Simulation summary

* antimony in silver at −1.5 GPa and 430 °C: VASP (PBE) (remark: positive pressure is hydrostatic tension) binding energy of the solute–vacancy pair 0.289 eV, energy barrier for exchange 0.476 eV, frequency prefactor 1.93 THz, log10 of the solute diffusion coefficient in cm²/s -11.76
* Ag impurity in Al at 265 °C: PBEsol binding energy of the solute–vacancy pair 0.0801 eV, frequency prefactor 1.46 THz
* Tl in Cu at 240 °C and +0.4 GPa: PBEsol (remark: positive pressure is hydrostatic tension) binding energy of the solute–vacancy pair 0.404 eV, relaxation volume V_rel of the solute atom 11.5 Å3
* Pb impurity in Ir at 720 °C: VASP (PBE) binding energy of the solute–vacancy pair 0.645 eV, relaxation volume V_rel of the solute atom 7.63 Å3, frequency prefactor 1.92 THz, log10 of the solute diffusion coefficient in cm²/s -17.51
* gold in aluminum at +0.4 GPa and 245 °C: our DFT code (LDA) (remark: positive pressure is hydrostatic tension) binding energy of the solute–vacancy pair 0.150 eV, energy barrier for exchange 0.533 eV, frequency prefactor 0.752 THz, log10 of the solute diffusion coefficient in cm²/s -13.42
* Sb impurity in Cu at 300 °C: VASP (PBE) binding energy of the solute–vacancy pair 0.511 eV, relaxation volume V_rel of the solute atom 12.3 Å3, frequency prefactor 3.14 THz, log10 of the solute diffusion coefficient in cm²/s -14.34
* Zr impurity in Cu at 540 °C: VASP (PBE) binding energy of the solute–vacancy pair 0.335 eV, relaxation volume V_rel of the solute atom 12.9 Å3, solute diffusion activation energy 1.46 eV, log10 of the solute diffusion coefficient in cm²/s -11.11
* Hf impurity in Rh at 400 °C: VASP (PBE) binding energy of the solute–vacancy pair 0.0649 eV, energy barrier for exchange 0.955 eV, relaxation volume V_rel of the solute atom 5.49 Å3, log10 of the solute diffusion coefficient in cm²/s -24.35
* thallium in iridium at −0.5 GPa and 675 °C: our DFT code (LDA) (remark: positive pressure is hydrostatic tension) binding energy of the solute–vacancy pair 0.496 eV, relaxation volume V_rel of the solute atom 5.88 Å3, frequency prefactor 2.12 THz, log10 of the solute diffusion coefficient in cm²/s -22.48
* bismuth in silver at +0.4 GPa and 370 °C: VASP (PBE) (remark: positive pressure is hydrostatic tension) binding energy of the solute–vacancy pair 0.277 eV, relaxation volume V_rel of the solute atom 13.3 Å3, frequency prefactor 1.73 THz, log10 of the solute diffusion coefficient in cm²/s -11.05
* lead in silver at +0.6 GPa and 360 °C: PBEsol (remark: positive pressure is hydrostatic tension) binding energy of the solute–vacancy pair 0.253 eV, frequency prefactor 1.63 THz
* Pb impurity in Al at 110 °C: PBEsol binding energy of the solute–vacancy pair 0.390 eV, frequency prefactor 1.54 THz
* Sn impurity in Cu at 325 °C: VASP (PBE) binding energy of the solute–vacancy pair 0.393 eV, energy barrier for exchange 0.372 eV, relaxation volume V_rel of the solute atom 11.8 Å3, log10 of the solute diffusion coefficient in cm²/s -14.76
* Bi in Ir at 700 °C and −0.3 GPa: our DFT code (LDA) (remark: positive pressure is hydrostatic tension) binding energy of the solute–vacancy pair 0.802 eV, relaxation volume V_rel of the solute atom 7.91 Å3, frequency prefactor 2.07 THz, log10 of the solute diffusion coefficient in cm²/s -18.99
* bismuth in copper at +1.5 GPa and 465 °C: our DFT code (LDA) (remark: positive pressure is hydrostatic tension) binding energy of the solute–vacancy pair 0.773 eV, frequency prefactor 2.52 THz, log10 of the solute diffusion coefficient in cm²/s -11.30
* Sb in Rh at 150 °C and −1.5 GPa: PBEsol (remark: positive pressure is hydrostatic tension) binding energy of the solute–vacancy pair 0.428 eV, energy barrier for exchange 0.887 eV, relaxation volume V_rel of the solute atom 5.52 Å3
* As impurity in Cu at 500 °C: our DFT code (LDA) binding energy of the solute–vacancy pair 0.463 eV, energy barrier for exchange 0.533 eV, relaxation volume V_rel of the solute atom 4.77 Å3, log10 of the solute diffusion coefficient in cm²/s -13.63
* Nb in Cu at 565 °C and −1.5 GPa: PBEsol (remark: positive pressure is hydrostatic tension) binding energy of the solute–vacancy pair 0.0972 eV, relaxation volume V_rel of the solute atom 7.94 Å3, frequency prefactor 4.64 THz
* Mo in Cu at 380 °C and −0.8 GPa: our DFT code (LDA) (remark: positive pressure is hydrostatic tension) binding energy of the solute–vacancy pair 0.0289 eV, energy barrier for exchange 0.854 eV, relaxation volume V_rel of the solute atom 5.84 Å3, log10 of the solute diffusion coefficient in cm²/s -19.37
* antimony in gold at −1 GPa and 115 °C: PBEsol (remark: positive pressure is hydrostatic tension) binding energy of the solute–vacancy pair 0.217 eV, energy barrier for exchange 0.514 eV, relaxation volume V_rel of the solute atom 6.13 Å3
* indium in silver at +0.7 GPa and 425 °C: our DFT code (LDA) (remark: positive pressure is hydrostatic tension) binding energy of the solute–vacancy pair 0.119 eV, energy barrier for exchange 0.510 eV, frequency prefactor 2.07 THz, log10 of the solute diffusion coefficient in cm²/s -14.78